Simulation summary

| Formula | Space group | System | Theory | Remark | Result |
|---|---|---|---|---|---|
| Ga2NAs | R3m | +0.8% biaxial strain in the (0001) plane | PBEsol | - | cell volume per atom 17 Å^3/atom |
| MoCo2Cu | I4/mmm | - | MACE-MPA-0 (machine-learned potential) | - | cell volume per atom 12 Å^3/atom |
| Sr2GeO2Te2 | C2/m | - | HSE06 | - | shortest bond length from Sr to its first coordination sphere 2.499 Å; longest Sr–X distance (X = first-shell neighbor) 2.573 Å |
| S | P21/c | at 8 GPa | r²SCAN+D3(BJ) | doubtful | CBM effective mass 1.01 m_e |
| Ca2LaPt2PdGa3 | Amm2 | at 3 GPa | HSE12 | - | cell volume per atom 20 Å^3/atom |
| Na4K2I5Cl | C2/m | - | HSE06 | - | lattice parameter a 8.055 Å; lattice constant b 14.04 Å; lattice constant c 8.041 Å; density 3.256 g/cm3; ⟨dNN⟩ 3.169 Å; conventional unit-cell parameter β 109.6 degrees |
| KInF3 | R3 | - | PET-MAD-S 1.6+D3(BJ) (machine-learned potential) | - | formation energy -2.7 eV/atom |
| Sr3MoO6 | P21/c | +1% biaxial strain in the (100) plane | CHGNet 0.3.0 (machine-learned potential) | - | cell volume per atom 15 Å^3/atom |
| YP5 | P21/m | +1% uniaxial strain along [100] | M06-2X | - | calculated smallest valence-to-conduction band gap at the same k-point 3.460 eV |
| Al2SnI6 | R3 | - | PBEsol+D3(BJ) | doubtful: it includes the strain energy of another functional's geometry | formation energy -0.9 eV/atom |
| Cu2In5GaP4S4 | I-42m | - | MACE-MPA-0 (machine-learned potential) | - | formation energy -0.4 eV/atom |
| ZrNbGaC | P3m1 | P3m1 order with 33% unlike pairs | r²SCAN+rVV10 | - | DOS near EF (about ±0.4 eV) 0.328 states/eV per atom; energy relative to the P-6m2 ordering with 33% unlike pairs -1.572 meV atom⁻¹ |
| Sc2OsAu | P4/mmm | - | PBEsol | - | DOS near EF (about ±0.2 eV) 0.461 states/eV per atom; avg. Fermi velocity vF 5.848 10⁵ m/s; GH 56.52 GPa; E_Hill 149.4 GPa; C11 236.4 GPa; C12 93.78 GPa |
| MgZnSn2As4 | C2 | - | SevenNet-0 (machine-learned potential) | - | cell volume per atom 27 Å^3/atom |
| WV2S4Se2 | P-6m2 | - | mBEEF | doubtful: it includes the strain energy of another functional's geometry | formation energy -0.8 eV/atom |
| Ag5In4 | I4/mmm | - | PBEsol | - | formation energy 0.0 eV/atom |
| La4IrO7 | C2/m | -3% uniaxial strain along [010] | BEEF-vdW | - | DOS near EF (about ±0.4 eV) 0.141 states/eV per atom |
| Nb4TiC4 | I4/m | - | r²SCAN-L | - | calculated band gap Eg 0.0 eV |
| V6MoFe | P4/mmm | - | PBEsol | - | DOS near EF (about ±0.2 eV) 0.966 states/eV per atom |
| MnPd4Ag | P-1 | on the lattice of MnPd4Cu | r2SCAN | - | DOS near EF (about ±0.4 eV) 0.620 states/eV per atom; maximum site-projected spin moment 4.208 μB |
| Zr5WZn2 | I4/mmm | - | r2SCAN | - | cell volume per atom 20 Å^3/atom |
| CsSrCaO6Br | R3 | - | r²SCAN-L | doubtful | harmonic average of the effective mass of holes over crystal directions 3.830 m_e |
| Hf3Fe4Sn | R-3m | - | rVV10 | - | lowest zone-centre optic mode frequency (negative when imaginary) 117.5 1/cm |
| YNi3B2 | P6/mmm | - | SevenNet-0 (machine-learned potential) | - | lowest zone-centre optic mode frequency (negative when imaginary) 138.0 1/cm |